Task: estimate the revPBE+D3(BJ) result for a (0 1 0) slab of güggenite (MgCu2O3) (film 9.5 angstroms in thickness) (remark: doubtful: it includes the strain energy of another functional's geometry).
Answer: specific surface energy 1.81 J/m2

Q: What does DFT (PBEsol) give for Zn at the In position (Zn_In) (site 2 of 2) in Zr3Ag3In2 intermetallic (No. 25) (site fraction 1/8)?
A: The lattice parameter a is 5.056 Å, the lattice constant b is 5.950 Å, the unit-cell edge length c is 5.229 Å, the average of the 12 shortest interatomic distances from the doping site is 2.988 Å and the volume change per atom is -1.290 %.

Q: What does DFT (PBE) give for the (11-20) ferroelectric LiTaO3 surface (film 7.7 angstroms in thickness)?
A: The calculated E_gap is 3.13 eV.
As measured, bulk LiTaO3 (R3c) has a band gap of 4.7 eV.

Task: estimate the SevenNet-0 (machine-learned potential) result for the (010) surface of Mg5ZnO6 (Cmmm) (19.0 Å film).
Answer: specific surface energy 0.83 J/m2